DFT results

When tetragonal Ti$_2$Ir intermetallic [No. 140] is calculated with DFT-PBEsol, the density of states within about 0.2 eV of the Fermi energy is 1.381 states/eV per atom.